Calculated properties

| Crystal | Space group | System | Theory | Remark | Result |
|---|---|---|---|---|---|
| TaW3Se4Te4 | P3m1 | V_Se[0] (site 3 of 4), relative to the pure elements, supercell of 36 atoms | PET-MAD-S 1.6 (machine-learned potential) | doubtful: it includes the strain energy of another functional's geometry | energy of formation 2.82 eV |
| rock-salt CsCl | Fm-3m | (110) surface, 7.3 Å film | DFT-PBEsol | - | average distance from each atom to its closest neighbor 3.377 Å; slab thickness d between the centres of the outermost atoms 4.682 Å; min. internuclear distance 3.376 Å |
| Hf5CN4 | R-3m | V_Hf[0] (site 3 of 3), relative to the pure elements, supercell of 30 atoms | PET-OMAD-S (machine-learned potential) | - | energy of formation 5.05 eV |
| ordered AlAs0.5Sb0.5 | P3m1 | V_As[0] (site 3 of 3), relative to the pure elements, supercell of 48 atoms | DFT-r2SCAN | doubtful: it includes the strain energy of another functional's geometry | energy of formation 4.14 eV |
| Ta2NbC2Si | I4mm | Ti_Nb, 1 out of 5 | DFT-PBE | - | substitutional energy -0.62 eV |
| ordered GaAs0.8Sb0.2 | Cm | - | DFT (LDA) | - | unit-cell edge length a 6.999 Å; unit-cell edge length b 4.047 Å; cell length c 16.70 Å |
| ZrHfN2 | P4/mmm | (110) surface, 4.5 Å film | PET-OMAD-S (machine-learned potential) | - | γ_surf 1.45 J/m^2 |
| Zr2InC MAX phase | P63/mmc | neutral Zr interstitial, 32-atom cell | DFT-r2SCAN | - | average DOS within approximately ±0.4 eV of the Fermi level 0.388 states/eV per atom |
| Sb3N5 (0 0 1) | Cmcm | 15.6 Å thin film | SevenNet-l3i5 (machine-learned potential) | - | γ_surf 1.29 J/m^2 |
| ZrVSi (1 0 0) | P4/nmm | 5.5 Å thin film | DFT-PBE | - | γ_surf 2.46 J/m^2 |
| HfTa2C3 (0 0 1) | I4/mmm | 13.5 Å thin film | DFT-PBE | doubtful: it includes the strain energy of another functional's geometry | γ_surf 1.69 J/m^2 |
| ZrFePdSi2 (1 0 0) | I-4m2 | 7.7 Å thin film | DFT-PBEsol | doubtful | vacuum work function 4.42 eV |
| CdI2-type palladium ditelluride (10-10) | - | 14.2 Å thin film | DFT-PBE | - | average DOS within approximately ±0.2 eV of the Fermi level 0.384 states/eV per atom |
| CuInP2Se6 (copper indium selenophosphate) | P-31c | two-dimensional structure, 1L | PBE+D3(BJ) | - | CBM depth below vacuum 4.38 eV |
| CrNiTe2 (11-20) | P-3m1 | 8.0 Å thin film | DFT-PBEsol | - | vacuum work function 4.66 eV |
| In2Ga2MgCdO8 | Pm | - | DFT-PBEsol | - | m_e* 0.20 m0 |